Calculated properties

AgCu₅ (100) surface [Cmmm, orthorhombic], 10.9 Å slab by BEEF-vdW → vacuum work function 4.65 eV
FePt2Au [P4/mmm], (110) surface, 3.9 Å film by r2SCAN+SOC → net magnetic moment μ 1.05 Bohr magnetons per atom
TiMnRhGe, film, in (110) orientation,, ~13 Å thick, outermost Ge replaced by Pb by PBEsol → average nearest-neighbour interatomic distance 2.536 Å, z_max − z_min of the atomic positions 11.86 Å, separation between a replacement atom and the closest atom in the rest of the thin film 2.657 Å
Rb3AuSn4 [Pmmn], (100) surface, 17.7 Å film by HISS → calculated minimum direct band gap 0.586 eV
Ti3Sn2N5 [C2/m] by PBEsol → lattice parameter a 11.62 Å, unit cell dimension b 3.073 Å, length of lattice vector c 7.736 Å, density 6.298 g/cm^3, average nearest-neighbour interatomic distance 2.039 Å, interaxial angle β in the conventional cell 120.6 °
CsH₂I [Pmmn, orthorhombic] by OFR2 → threshold energy for strong absorption (10 per micrometer) 4.831 eV, 589 nm reflectivity 7.808 %, refractive index at 589 nm 1.776, extinction coefficient at 589 nm 0.000, refractive index at 193 nm 1.972, extinction coefficient at 193 nm 0.924
LaZnSi [P6̄m2, hexagonal] by r2SCAN+SOC → electronic density of states near the Fermi level (within about 0.2 eV) 0.674 states/eV per atom, avg. Fermi velocity v_F 3.412 10⁵ m/s
Mg₂NiCu [Fm3̄m, cubic] by optPBE-vdW → incompressibility 78 GPa
Mn₅Ga₆ (001) surface [Immm, orthorhombic], 5.9 Å slab by HSE12 → electronic density of states near the Fermi level (within about 0.2 eV) 0.312 states/eV per atom, maximum local spin moment 4.322 μB
La₅PSe₄ [I4/mmm, tetragonal] by r2SCAN → lattice parameter a 4.310 Å, length of lattice vector c 30.51 Å
AsNbO₄ [P1̄, triclinic], neutral Cu at an interstitial site, 36-atom cell, μ_i = μ_i(pure element) by HSE06+D3(BJ) (remark: doubtful: it includes the strain energy of another functional's geometry) → formation enthalpy 1.92 eV
TiCu₃O₄ [Cm, monoclinic], Zn atom occupying a Cu lattice site (3-fold site), substituted fraction x = 1/9 by r2SCAN+rVV10 (remark: doubtful: the average over energy may be far from the value at the Fermi level itself, and can even change the other way) → electronic density of states near the Fermi level (within about 0.4 eV) 0.328 states/eV per atom
MgIrGe [P6̄2m, hexagonal] by SevenNet-0 (machine-learned potential) → Voigt–Reuss–Hill shear modulus 26.54 GPa, modulus of elasticity (Hill average) 74.71 GPa, elastic modulus C11 197.1 GPa, elastic modulus C12 115.2 GPa, elastic modulus C13 113.8 GPa, elastic modulus C33 146.9 GPa
TaV₂Si₆ [C222, orthorhombic] by optB88-vdW → electronic density of states near the Fermi level (within about 0.4 eV) 0.399 states/eV per atom
Ni3Ge2 [R-3m], (0001) surface, 12.2 Å film by vdW-DF-cx → calculated E_gap 0.00 eV
Ta₂WVS₈ [Imm2, orthorhombic], neutral Ta vacancy, 24-atom cell, μ_i = μ_i(pure element) by OFR2 (remark: doubtful: it includes the strain energy of another functional's geometry) → formation enthalpy 5.44 eV